Relaxed structures from a DFT study of Cr on Si's site at the Si core of the basal 90° Shockley partial in SiC (P63mc)

They can include metastable forms and reference structures, such as a clean host or a free molecule. Learned potentials proposed many of the starting structures, and made any amorphous part.

The defect in the dipole's cell (C448CrSi447, charge -1, net moment 3 μB), relaxed in r2SCAN:
896
Lattice="19.5527 -20.1928 -1.5565 17.7566 20.1928 1.5522 0 0 12.3107" pbc="T T T"
Si 8.974 -2.386 -0.185
C 8.889 -5.504 -0.064
C 17.579 -17.964 -0.014
Si 19.368 -17.342 -0.009
C 19.456 -15.448 -0.011
Si 15.938 -14.794 -0.011
Si 21.243 -14.823 -0.012
C 15.972 -12.902 -0.011
C 21.284 -12.921 -0.013
Si 14.206 -12.274 -0.012
Si 19.512 -12.287 -0.012
Si 24.853 -12.309 -0.02
C 14.205 -10.399 -0.013
C 19.521 -10.395 -0.012
C 24.865 -10.398 -0.015
Si 12.429 -9.791 -0.015
Si 17.742 -9.764 -0.011
Si 23.084 -9.754 -0.012
Si 28.433 -9.758 -0.017
C 12.411 -7.916 -0.02
C 17.72 -7.871 -0.011
C 23.076 -7.844 -0.01
C 28.441 -7.832 -0.01
Si 8.883 -7.354 -0.036
Si 14.171 -7.282 -0.013
Si 19.49 -7.239 -0.009
Si 24.859 -7.194 -0.009
Si 30.233 -7.203 -0.019
C 14.129 -5.405 -0.009
C 19.436 -5.35 -0.007
C 24.831 -5.284 -0.004
C 30.259 -5.291 -0.024
Si 10.644 -4.887 -0.02
Si 5.408 -4.813 -0.022
Si 15.874 -4.747 -0.006
Si 21.203 -4.704 -0.008
Si 32.076 -4.685 -0.012
Si 26.622 -4.607 0.025
C 10.652 -3.056 -0.009
C 5.49 -2.926 -0.019
C 15.773 -2.856 0.001
C 21.086 -2.811 -0.009
C 32.157 -2.78 -0.016
Si 13.989 -2.254 0.003
Si 3.79 -2.238 0.01
Si 19.269 -2.197 -0.004
Si 24.658 -2.106 0.012
Si 30.359 -2.105 -0.029
C 13.784 -0.366 0.028
C 19.056 -0.312 0
C 36.01 -0.302 -0.004
C 26.566 -2.672 0.079
C 4.055 -0.346 0.071
Si 5.932 0.243 0.122
Si 11.991 0.229 0.071
Cr 27.283 0.407 0.344
Si 9.406 0.204 1.201
C 8.072 -3.028 1.362
C 8.968 2.096 1.413
C 20.233 -17.979 1.533
C 22.121 -15.466 1.529
C 16.809 -15.43 1.527
Si 23.92 -14.85 1.521
Si 18.584 -14.807 1.527
C 13.327 -12.88 1.527
C 18.624 -12.911 1.527
C 23.954 -12.939 1.521
Si 16.857 -12.28 1.526
Si 22.179 -12.294 1.525
C 11.549 -10.41 1.525
C 16.86 -10.396 1.526
C 22.191 -10.394 1.526
C 27.54 -10.409 1.522
Si 9.772 -9.809 1.521
Si 15.084 -9.775 1.526
Si 20.408 -9.76 1.528
Si 25.76 -9.752 1.524
C 9.765 -7.943 1.51
C 15.063 -7.892 1.525
C 20.391 -7.861 1.529
C 25.761 -7.832 1.529
Si 11.529 -7.326 1.525
Si 16.824 -7.255 1.528
Si 22.168 -7.223 1.53
Si 27.547 -7.183 1.532
C 6.256 -5.456 1.515
C 11.508 -5.463 1.528
C 16.772 -5.37 1.532
C 22.119 -5.33 1.532
C 27.554 -5.266 1.544
Si 8.029 -4.878 1.456
Si 13.242 -4.787 1.529
Si 18.527 -4.725 1.532
Si 23.894 -4.671 1.533
Si 29.382 -4.652 1.529
C 2.889 -2.871 1.541
C 13.167 -2.896 1.541
C 18.412 -2.832 1.535
C 23.778 -2.78 1.535
C 29.448 -2.764 1.529
Si 6.372 -2.358 1.526
Si 11.396 -2.311 1.526
Si 16.611 -2.216 1.542
Si 21.944 -2.173 1.533
Si 33.109 -2.169 1.529
C 21.7 -0.292 1.531
C 33.355 -0.277 1.504
Si 19.902 0.328 1.539
Si 35.156 0.338 1.525
Si 29.887 0.406 1.546
Si 25.155 0.501 1.462
C 14.383 2.178 1.55
C 19.728 2.221 1.542
Si 5.182 2.797 1.544
Si 10.753 2.758 1.515
Si 16.156 2.822 1.545
Si 21.478 2.862 1.54
Si 31.85 2.896 1.545
C 5.249 4.697 1.535
C 10.688 4.66 1.53
C 16.068 4.713 1.542
C 21.398 4.748 1.544
C 31.923 4.784 1.543
Si 7.056 5.309 1.508
Si 12.47 5.317 1.539
Si 17.84 5.355 1.542
Si 23.153 5.397 1.548
Si 28.424 5.45 1.544
C 7.078 7.23 1.526
C 12.444 7.227 1.54
C 17.798 7.251 1.542
C 23.119 7.28 1.545
C 28.426 7.321 1.541
Si 10.655 7.856 1.537
Si 16.014 7.87 1.542
Si 21.344 7.884 1.543
Si 26.651 7.911 1.545
C 10.658 9.773 1.541
C 16.007 9.765 1.543
C 21.329 9.764 1.541
C 26.644 9.775 1.537
Si 14.229 10.404 1.543
Si 19.559 10.395 1.542
Si 24.868 10.381 1.538
C 14.251 12.31 1.546
C 19.572 12.287 1.544
C 24.866 12.25 1.534
Si 16.039 12.931 1.546
Si 21.347 12.898 1.541
C 16.095 14.825 1.549
C 21.389 14.78 1.542
Si 17.89 15.451 1.549
Si 27.646 -2.084 1.638
C 11.155 -0.421 1.592
C 1.346 -0.316 1.551
C 16.391 -0.331 1.559
Si 3.152 0.303 1.567
Si 14.572 0.285 1.583
C 3.354 2.194 1.551
C 30.08 2.299 1.559
C 24.928 2.363 1.556
Si 26.687 2.939 1.578
C 26.67 4.828 1.571
C 18.004 17.347 1.555
Si 16.253 17.996 1.553
C 6.745 -0.523 1.758
C 28.167 -0.305 1.926
C 8.277 -0.527 2.471
Si 8.808 -2.358 2.905
Si 8.883 -7.341 3.044
C 8.878 -5.479 3.019
Si 10.618 -4.832 3.049
C 24.382 -0.244 3.028
C 30.816 -0.234 3.029
Si 7.942 2.72 2.971
C 7.955 4.642 3.026
C 17.578 -17.963 3.066
Si 19.367 -17.34 3.069
C 19.454 -15.447 3.067
Si 15.951 -14.779 3.067
Si 21.241 -14.822 3.066
C 15.979 -12.894 3.067
C 21.283 -12.92 3.064
Si 14.208 -12.277 3.067
Si 19.511 -12.287 3.066
Si 24.855 -12.311 3.057
C 14.207 -10.402 3.066
C 19.52 -10.395 3.067
C 24.867 -10.399 3.063
Si 12.432 -9.795 3.063
Si 17.741 -9.766 3.066
Si 23.084 -9.755 3.065
Si 28.432 -9.758 3.063
C 12.418 -7.925 3.058
C 17.719 -7.873 3.067
C 23.075 -7.847 3.068
C 28.441 -7.831 3.072
Si 14.173 -7.283 3.063
Si 19.489 -7.24 3.068
Si 24.857 -7.199 3.068
Si 30.233 -7.202 3.074
C 14.133 -5.405 3.064
C 19.434 -5.351 3.071
C 24.827 -5.294 3.07
C 30.261 -5.288 3.082
Si 5.409 -4.819 3.064
Si 15.874 -4.745 3.071
Si 21.2 -4.706 3.07
Si 32.083 -4.689 3.073
Si 26.615 -4.621 3.077
C 5.496 -2.94 3.072
C 10.575 -2.936 3.056
C 15.77 -2.852 3.078
C 21.08 -2.815 3.071
C 32.175 -2.795 3.079
C 26.552 -2.701 3.089
Si 3.785 -2.248 3.08
Si 13.98 -2.247 3.085
Si 19.265 -2.198 3.074
Si 24.672 -2.119 3.054
Si 30.394 -2.094 3.066
C 13.699 -0.365 3.14
C 3.973 -0.35 3.11
C 19.047 -0.314 3.072
C 36.003 -0.301 3.074
Si 5.766 0.24 3.146
Si 0.503 0.322 3.093
Si 17.249 0.311 3.085
Si 22.553 0.356 3.057
Si 32.557 0.367 3.057
C 6.069 2.131 3.067
C 11.662 2.12 3.086
C 17.071 2.205 3.082
C 22.357 2.245 3.083
C 32.713 2.261 3.077
Si 2.487 2.831 3.092
Si 13.454 2.783 3.089
Si 18.829 2.842 3.078
Si 24.082 2.919 3.096
Si 34.484 2.873 3.077
Si 29.277 2.999 3.098
C 13.377 4.682 3.08
C 18.742 4.73 3.08
C 24.033 4.795 3.097
C 29.302 4.854 3.083
Si 9.759 5.28 3.064
Si 15.158 5.336 3.082
Si 20.504 5.372 3.081
Si 25.789 5.434 3.097
Si 31.069 5.437 3.081
C 9.758 7.208 3.074
C 15.122 7.239 3.081
C 20.463 7.262 3.081
C 25.77 7.307 3.087
Si 7.978 7.865 3.069
Si 13.334 7.862 3.081
Si 18.685 7.877 3.081
Si 23.996 7.899 3.083
Si 29.309 7.916 3.08
C 13.332 9.768 3.082
C 18.672 9.765 3.081
C 23.984 9.769 3.078
Si 11.553 10.421 3.08
Si 16.899 10.4 3.082
Si 22.212 10.388 3.08
C 11.568 12.344 3.084
C 16.919 12.298 3.083
C 22.217 12.27 3.079
Si 18.699 12.918 3.083
Si 23.99 12.867 3.072
Si 13.365 12.955 3.083
C 18.753 14.808 3.086
C 13.41 14.854 3.085
Si 20.538 15.427 3.084
Si 15.219 15.47 3.087
C 15.325 17.368 3.089
Si 18.91 17.98 3.094
Si 11.821 0.22 3.187
C 27.538 2.372 3.163
Si 27.875 0.558 3.514
Si 8.339 0.213 4.293
C 8.057 -3.007 4.495
Si 29.977 0.548 4.504
C 8.796 2.082 4.502
C 20.232 -17.978 4.607
Si 22.037 -17.359 4.61
C 22.12 -15.464 4.603
C 16.807 -15.432 4.606
Si 18.584 -14.809 4.607
Si 23.919 -14.849 4.596
C 13.323 -12.887 4.606
C 18.624 -12.912 4.606
C 23.954 -12.938 4.596
Si 16.857 -12.28 4.606
Si 22.178 -12.294 4.602
C 11.55 -10.409 4.602
C 16.86 -10.396 4.606
C 22.191 -10.395 4.604
C 27.539 -10.41 4.598
Si 9.773 -9.809 4.596
Si 15.084 -9.774 4.604
Si 20.409 -9.76 4.605
Si 25.76 -9.752 4.602
C 9.765 -7.944 4.582
C 15.062 -7.889 4.604
C 20.392 -7.86 4.607
C 25.76 -7.831 4.607
Si 11.528 -7.323 4.588
Si 16.824 -7.255 4.606
Si 22.169 -7.222 4.607
Si 27.544 -7.177 4.612
C 6.257 -5.462 4.596
C 11.507 -5.457 4.582
C 16.771 -5.37 4.609
C 22.122 -5.327 4.61
C 27.534 -5.247 4.624
Si 8.021 -4.868 4.555
Si 13.248 -4.798 4.603
Si 18.526 -4.725 4.61
Si 23.901 -4.669 4.609
Si 29.337 -4.599 4.608
C 2.891 -2.865 4.621
C 13.182 -2.917 4.613
C 18.41 -2.833 4.613
C 23.801 -2.77 4.607
C 29.334 -2.627 4.607
Si 11.415 -2.364 4.626
Si 6.376 -2.299 4.608
Si 16.612 -2.216 4.617
Si 21.947 -2.171 4.607
Si 33.125 -2.171 4.607
C 1.36 -0.316 4.641
C 16.404 -0.33 4.623
C 21.684 -0.293 4.587
C 33.369 -0.28 4.607
Si 14.596 0.287 4.64
Si 19.89 0.327 4.605
Si 35.161 0.338 4.617
Si 25.105 0.384 4.613
C 3.368 2.189 4.634
C 14.398 2.181 4.623
C 19.719 2.221 4.617
C 24.957 2.285 4.635
C 30.152 2.402 4.628
Si 10.684 2.685 4.598
Si 5.202 2.782 4.627
Si 16.163 2.825 4.62
Si 21.466 2.863 4.616
Si 31.896 2.941 4.62
C 10.655 4.62 4.61
C 5.256 4.688 4.615
C 16.072 4.714 4.619
C 21.393 4.751 4.619
C 26.661 4.837 4.647
C 31.945 4.814 4.619
Si 7.064 5.295 4.587
Si 12.453 5.296 4.616
Si 17.842 5.356 4.619
Si 23.144 5.412 4.622
Si 28.425 5.447 4.629
C 7.08 7.222 4.603
C 12.436 7.216 4.617
C 17.8 7.252 4.619
C 23.115 7.289 4.621
C 28.426 7.318 4.622
Si 10.653 7.856 4.614
Si 16.015 7.871 4.619
Si 21.341 7.888 4.62
Si 26.65 7.911 4.622
C 10.658 9.773 4.617
C 16.007 9.766 4.62
C 21.327 9.767 4.619
C 26.643 9.775 4.614
Si 14.23 10.406 4.62
Si 19.558 10.396 4.62
Si 24.869 10.383 4.615
C 14.251 12.313 4.621
C 19.571 12.287 4.621
C 24.867 12.255 4.611
Si 16.04 12.932 4.622
Si 21.346 12.897 4.619
C 16.095 14.826 4.624
C 21.388 14.779 4.621
Si 17.89 15.452 4.625
C 18.004 17.35 4.632
Si 16.251 17.996 4.629
Si 27.37 -2.058 4.671
C 6.594 -0.403 4.688
Si 3.179 0.298 4.667
Si 26.67 2.974 4.671
C 11.025 -0.534 4.836
C 26.867 -0.236 4.829
C 9.483 -0.554 5.513
Si 8.974 -2.386 5.97
C 17.583 -17.964 6.143
Si 19.371 -17.342 6.147
C 19.457 -15.448 6.145
Si 15.939 -14.795 6.144
Si 21.243 -14.823 6.144
C 15.971 -12.903 6.144
C 21.284 -12.921 6.142
Si 14.205 -12.275 6.143
Si 19.512 -12.287 6.143
Si 24.853 -12.309 6.135
C 14.205 -10.4 6.142
C 19.521 -10.395 6.144
C 24.865 -10.399 6.141
Si 12.429 -9.79 6.14
Si 17.742 -9.764 6.144
Si 23.084 -9.755 6.143
Si 28.433 -9.761 6.138
C 12.412 -7.915 6.135
C 17.72 -7.872 6.145
C 23.075 -7.846 6.146
C 28.443 -7.835 6.144
Si 8.883 -7.354 6.119
Si 14.171 -7.282 6.143
Si 19.489 -7.24 6.146
Si 24.858 -7.197 6.147
Si 30.234 -7.204 6.136
C 8.889 -5.504 6.091
C 14.13 -5.404 6.146
C 19.434 -5.35 6.148
C 30.262 -5.29 6.132
Si 10.644 -4.887 6.136
Si 5.408 -4.813 6.133
Si 15.875 -4.747 6.149
Si 21.2 -4.705 6.148
Si 32.081 -4.687 6.142
C 10.652 -3.056 6.146
C 5.49 -2.926 6.136
C 21.08 -2.811 6.147
C 32.168 -2.785 6.138
Si 30.379 -2.104 6.126
C 24.226 -0.26 6.118
C 30.677 -0.217 6.089
Si 22.485 0.35 6.136
Si 32.508 0.371 6.128
C 11.689 2.122 6.142
Si 7.953 2.723 6.09
C 7.958 4.645 6.125
Si 9.76 5.284 6.144
Si 7.978 7.864 6.146
C 24.827 -5.289 6.153
Si 26.618 -4.619 6.184
C 15.774 -2.856 6.157
C 26.561 -2.691 6.243
Si 13.989 -2.253 6.159
Si 3.789 -2.238 6.166
Si 19.264 -2.196 6.152
Si 24.639 -2.115 6.173
C 13.785 -0.365 6.183
C 4.055 -0.345 6.226
C 19.048 -0.312 6.154
C 36.013 -0.302 6.151
Si 11.992 0.229 6.226
Si 0.499 0.323 6.168
Si 17.24 0.311 6.167
C 6.099 2.14 6.183
C 17.067 2.204 6.162
C 22.343 2.247 6.153
C 32.707 2.258 6.157
C 27.512 2.357 6.224
Si 13.467 2.795 6.153
Si 18.826 2.841 6.159
Si 24.065 2.934 6.154
Si 29.267 2.948 6.175
Si 34.484 2.869 6.159
C 13.383 4.688 6.155
C 18.741 4.729 6.159
C 24.026 4.805 6.156
C 29.293 4.824 6.168
Si 15.162 5.339 6.156
Si 20.503 5.372 6.159
Si 25.781 5.444 6.176
Si 31.063 5.426 6.159
C 9.759 7.211 6.151
C 15.124 7.24 6.157
C 20.463 7.262 6.159
C 25.768 7.313 6.164
Si 13.335 7.86 6.155
Si 18.684 7.878 6.159
Si 23.993 7.902 6.16
Si 29.309 7.92 6.158
C 13.334 9.765 6.157
C 18.672 9.765 6.159
C 23.983 9.771 6.155
Si 11.555 10.416 6.157
Si 16.899 10.4 6.159
Si 22.211 10.389 6.157
C 11.575 12.332 6.161
C 16.918 12.298 6.161
C 22.216 12.27 6.157
Si 18.699 12.919 6.16
Si 23.991 12.865 6.152
Si 13.368 12.951 6.162
C 13.417 14.849 6.165
C 18.753 14.809 6.163
Si 20.539 15.43 6.162
Si 15.223 15.468 6.165
C 15.335 17.365 6.168
Si 18.912 17.98 6.174
Si 5.932 0.243 6.278
Si 27.162 0.54 6.533
Si 9.406 0.204 7.357
C 8.072 -3.028 7.517
Si 8.029 -4.878 7.612
Si 25.07 0.536 7.579
C 8.968 2.096 7.568
C 20.233 -17.979 7.689
C 22.12 -15.466 7.684
C 16.808 -15.431 7.682
Si 23.92 -14.85 7.677
Si 18.584 -14.808 7.682
C 13.327 -12.88 7.682
C 18.624 -12.911 7.682
C 23.954 -12.939 7.676
Si 16.856 -12.281 7.682
Si 22.178 -12.295 7.68
C 11.549 -10.408 7.68
C 16.86 -10.397 7.682
C 22.191 -10.395 7.682
C 27.54 -10.409 7.677
Si 9.772 -9.808 7.678
Si 15.084 -9.775 7.681
Si 20.408 -9.761 7.683
Si 25.76 -9.754 7.68
C 9.764 -7.942 7.665
C 15.063 -7.892 7.68
C 20.39 -7.862 7.685
C 25.762 -7.834 7.684
Si 11.529 -7.325 7.68
Si 16.824 -7.255 7.684
Si 22.167 -7.224 7.685
Si 27.55 -7.189 7.687
C 6.256 -5.456 7.67
C 11.509 -5.463 7.684
C 16.772 -5.37 7.687
C 22.116 -5.331 7.687
C 27.559 -5.277 7.696
Si 13.242 -4.786 7.684
Si 18.527 -4.724 7.688
Si 23.891 -4.673 7.69
Si 29.385 -4.656 7.685
C 2.889 -2.871 7.696
C 13.167 -2.895 7.697
C 18.411 -2.831 7.692
C 23.769 -2.782 7.694
C 29.459 -2.762 7.685
Si 6.372 -2.358 7.681
Si 11.396 -2.311 7.681
Si 16.611 -2.215 7.698
Si 21.936 -2.172 7.69
Si 33.117 -2.172 7.683
C 11.155 -0.421 7.747
C 1.345 -0.316 7.707
C 16.392 -0.33 7.716
C 21.678 -0.292 7.687
C 33.367 -0.28 7.663
Si 3.151 0.303 7.723
Si 14.572 0.285 7.739
Si 19.889 0.328 7.696
Si 35.163 0.337 7.683
Si 29.939 0.393 7.673
C 3.354 2.194 7.706
C 14.383 2.178 7.705
C 19.722 2.221 7.697
C 30.089 2.289 7.71
C 24.906 2.393 7.705
Si 5.182 2.797 7.699
Si 10.753 2.758 7.67
Si 16.156 2.822 7.701
Si 21.469 2.865 7.696
Si 31.859 2.894 7.698
C 5.249 4.697 7.69
C 10.688 4.66 7.686
C 16.068 4.713 7.698
C 21.394 4.751 7.699
C 31.923 4.782 7.697
C 26.662 4.854 7.722
Si 7.057 5.309 7.663
Si 12.47 5.316 7.694
Si 17.84 5.355 7.698
Si 23.147 5.404 7.704
Si 28.424 5.459 7.702
C 7.078 7.23 7.681
C 12.444 7.227 7.695
C 17.799 7.251 7.698
C 23.117 7.285 7.7
C 28.425 7.326 7.696
Si 10.655 7.855 7.692
Si 16.014 7.87 7.698
Si 21.342 7.887 7.698
Si 26.65 7.917 7.7
C 10.659 9.772 7.696
C 16.007 9.765 7.698
C 21.328 9.766 7.697
C 26.644 9.779 7.691
Si 14.229 10.403 7.698
Si 19.558 10.396 7.698
Si 24.867 10.382 7.694
C 14.251 12.309 7.7
C 19.571 12.287 7.699
C 24.865 12.251 7.689
Si 16.04 12.931 7.701
Si 21.347 12.898 7.696
C 16.096 14.824 7.703
C 21.389 14.781 7.698
Si 17.891 15.45 7.704
C 18.005 17.347 7.71
Si 16.255 17.996 7.707
Si 27.663 -2.093 7.751
C 28.182 -0.242 7.847
Si 26.66 2.996 7.751
C 6.745 -0.523 7.913
C 8.277 -0.527 8.626
Si 8.808 -2.358 9.06
Si 7.942 2.72 9.127
C 17.574 -17.963 9.222
Si 19.364 -17.341 9.225
C 19.453 -15.447 9.222
Si 15.948 -14.782 9.221
Si 21.24 -14.822 9.221
C 15.978 -12.896 9.222
C 21.282 -12.92 9.22
Si 14.208 -12.276 9.223
Si 19.511 -12.287 9.221
Si 24.855 -12.311 9.213
C 14.207 -10.402 9.221
C 19.52 -10.395 9.222
C 24.867 -10.4 9.219
Si 12.431 -9.795 9.219
Si 17.741 -9.766 9.222
Si 23.084 -9.755 9.221
Si 28.433 -9.759 9.219
C 12.418 -7.925 9.214
C 17.719 -7.873 9.223
C 23.075 -7.847 9.223
C 28.442 -7.833 9.228
Si 8.882 -7.341 9.2
Si 14.173 -7.283 9.218
Si 19.489 -7.24 9.224
Si 24.858 -7.199 9.223
Si 30.234 -7.204 9.229
C 8.878 -5.48 9.174
C 14.133 -5.405 9.219
C 19.434 -5.351 9.227
C 24.829 -5.294 9.224
C 30.263 -5.291 9.237
Si 5.409 -4.819 9.22
Si 10.618 -4.832 9.204
Si 15.874 -4.745 9.226
Si 21.2 -4.705 9.227
Si 32.086 -4.695 9.228
Si 26.62 -4.625 9.22
C 5.496 -2.94 9.228
C 10.575 -2.936 9.211
C 15.77 -2.852 9.234
C 21.079 -2.814 9.23
C 32.184 -2.802 9.233
C 26.566 -2.713 9.208
Si 3.784 -2.248 9.236
Si 13.98 -2.247 9.241
Si 19.266 -2.197 9.232
Si 24.681 -2.108 9.2
Si 30.41 -2.111 9.226
C 19.048 -0.313 9.234
C 36.002 -0.301 9.234
C 24.369 -0.231 9.16
C 30.816 -0.249 9.177
Si 17.25 0.312 9.244
Si 22.548 0.359 9.205
Si 32.558 0.361 9.212
C 6.069 2.131 9.222
C 11.663 2.12 9.241
C 17.071 2.205 9.239
C 22.35 2.248 9.236
C 32.713 2.256 9.232
Si 2.487 2.831 9.248
Si 13.454 2.783 9.245
Si 18.828 2.843 9.236
Si 34.484 2.871 9.232
Si 29.275 2.996 9.244
C 7.955 4.642 9.181
C 13.378 4.681 9.236
C 18.742 4.731 9.237
C 29.301 4.853 9.234
Si 9.759 5.28 9.22
Si 15.159 5.335 9.237
Si 20.504 5.372 9.238
Si 31.069 5.436 9.236
C 9.759 7.208 9.229
C 15.123 7.239 9.237
C 20.463 7.262 9.237
C 25.767 7.317 9.241
Si 7.978 7.864 9.224
Si 13.334 7.861 9.236
Si 18.685 7.878 9.236
Si 23.993 7.903 9.239
Si 29.31 7.919 9.236
C 13.332 9.767 9.237
C 18.672 9.765 9.236
C 23.982 9.771 9.234
Si 11.553 10.42 9.235
Si 16.899 10.4 9.237
Si 22.211 10.39 9.235
C 11.569 12.342 9.238
C 16.918 12.298 9.239
C 22.216 12.271 9.235
Si 18.699 12.918 9.239
Si 23.99 12.867 9.228
Si 13.366 12.953 9.238
C 18.753 14.808 9.241
C 13.412 14.851 9.24
Si 20.538 15.427 9.239
Si 15.221 15.468 9.242
C 15.33 17.366 9.244
C 13.699 -0.365 9.296
C 3.973 -0.35 9.265
Si 5.766 0.24 9.301
Si 11.821 0.22 9.342
Si 0.503 0.321 9.251
C 27.527 2.383 9.281
Si 24.071 2.932 9.257
C 24.028 4.806 9.251
Si 25.781 5.449 9.257
Si 18.91 17.98 9.25
Si 27.857 0.562 9.543
Si 8.339 0.213 10.448
Si 29.942 0.545 10.631
C 9.765 -7.945 10.738
Si 11.528 -7.323 10.744
C 11.507 -5.458 10.737
Si 8.021 -4.869 10.711
C 8.057 -3.007 10.651
C 21.704 -0.29 10.748
Si 25.148 0.393 10.745
C 8.796 2.082 10.658
Si 7.064 5.295 10.743
C 20.231 -17.978 10.763
Si 22.036 -17.359 10.766
C 22.12 -15.464 10.758
C 16.804 -15.433 10.761
Si 18.582 -14.809 10.762
Si 23.919 -14.849 10.752
C 13.326 -12.884 10.761
C 18.623 -12.912 10.761
C 23.954 -12.938 10.752
Si 16.856 -12.28 10.762
Si 22.178 -12.294 10.757
C 11.55 -10.41 10.758
C 16.86 -10.396 10.761
C 22.191 -10.394 10.76
C 27.539 -10.41 10.754
Si 9.773 -9.81 10.752
Si 15.084 -9.774 10.76
Si 20.409 -9.759 10.761
Si 25.76 -9.752 10.758
C 15.062 -7.889 10.759
C 20.393 -7.859 10.762
C 25.761 -7.831 10.762
Si 16.824 -7.255 10.762
Si 22.171 -7.22 10.762
Si 27.544 -7.175 10.766
C 6.257 -5.462 10.752
C 16.771 -5.37 10.765
C 22.126 -5.324 10.764
C 27.534 -5.246 10.775
Si 13.248 -4.798 10.759
Si 18.526 -4.725 10.766
Si 23.906 -4.663 10.762
Si 29.337 -4.6 10.76
C 2.891 -2.865 10.776
C 13.181 -2.917 10.768
C 18.41 -2.833 10.77
C 23.812 -2.763 10.758
C 29.336 -2.634 10.752
Si 11.415 -2.364 10.781
Si 6.376 -2.299 10.764
Si 16.612 -2.216 10.773
Si 21.957 -2.169 10.762
Si 33.122 -2.172 10.766
Si 27.364 -2.051 10.792
C 6.594 -0.403 10.843
C 1.36 -0.317 10.798
C 16.405 -0.33 10.781
C 26.845 -0.273 10.762
C 33.355 -0.28 10.769
Si 3.179 0.298 10.823
Si 14.597 0.287 10.796
Si 19.902 0.328 10.765
Si 35.153 0.338 10.776
C 3.368 2.189 10.79
C 14.398 2.181 10.779
C 19.723 2.22 10.775
C 24.958 2.292 10.774
C 30.142 2.393 10.772
Si 10.684 2.685 10.754
Si 5.202 2.782 10.783
Si 16.164 2.825 10.777
Si 21.47 2.863 10.776
Si 31.887 2.935 10.772
Si 26.678 2.969 10.823
C 10.655 4.62 10.765
C 5.256 4.687 10.77
C 16.073 4.714 10.775
C 21.395 4.75 10.777
C 26.66 4.843 10.788
C 31.942 4.811 10.773
Si 12.453 5.296 10.771
Si 17.843 5.356 10.775
Si 23.147 5.411 10.784
Si 28.423 5.446 10.784
C 7.08 7.222 10.759
C 12.436 7.216 10.772
C 17.8 7.252 10.775
C 23.116 7.289 10.779
C 28.427 7.319 10.776
Si 10.653 7.856 10.769
Si 16.015 7.871 10.775
Si 21.342 7.888 10.777
Si 26.651 7.91 10.779
C 10.658 9.772 10.773
C 16.007 9.766 10.775
C 21.327 9.767 10.774
C 26.643 9.774 10.77
Si 14.23 10.406 10.775
Si 19.558 10.396 10.776
Si 24.869 10.383 10.771
C 14.251 12.312 10.777
C 19.571 12.287 10.777
C 24.867 12.255 10.766
Si 16.04 12.932 10.778
Si 21.346 12.897 10.775
C 16.095 14.826 10.78
C 21.388 14.779 10.776
Si 17.89 15.452 10.781
C 18.004 17.35 10.788
Si 16.251 17.996 10.786
C 11.025 -0.534 10.991
C 9.482 -0.554 11.668
C 30.619 -0.213 12.248
Si 7.953 2.723 12.246
C 24.287 -0.251 12.278
Si 0.497 0.323 12.323
Si 17.244 0.311 12.322
Si 22.526 0.353 12.296
Si 32.478 0.373 12.286
C 6.099 2.14 12.339
C 11.689 2.122 12.297
C 17.069 2.204 12.318
C 22.355 2.246 12.31
C 32.695 2.258 12.312
C 27.521 2.392 12.342
Si 13.466 2.795 12.308
Si 18.829 2.84 12.315
Si 24.086 2.916 12.311
Si 34.476 2.867 12.314
Si 29.255 2.952 12.323
C 7.958 4.645 12.28
C 13.382 4.688 12.311
C 18.742 4.729 12.315
C 24.034 4.794 12.315
C 29.301 4.832 12.319
Si 9.76 5.284 12.299
Si 15.162 5.339 12.312
Si 20.504 5.37 12.316
Si 25.792 5.43 12.333
Si 31.064 5.428 12.314
C 9.759 7.211 12.307
C 15.124 7.24 12.313
C 20.463 7.261 12.315
C 25.771 7.305 12.321
Si 7.978 7.864 12.301
Si 13.335 7.86 12.31
Si 18.685 7.877 12.315
Si 23.997 7.898 12.317
Si 29.31 7.917 12.314
C 13.334 9.765 12.313
C 18.672 9.765 12.315
C 23.984 9.768 12.311
Si 11.555 10.416 12.313
Si 16.899 10.4 12.315
Si 22.212 10.388 12.313
C 11.574 12.331 12.317
C 16.918 12.298 12.317
C 22.217 12.269 12.312
Si 18.699 12.919 12.316
Si 23.991 12.864 12.307
Si 13.368 12.951 12.319
C 13.417 14.849 12.322
C 18.753 14.809 12.319
Si 20.538 15.43 12.318
Si 15.222 15.468 12.321
C 15.333 17.366 12.325
Si 18.912 17.98 12.33
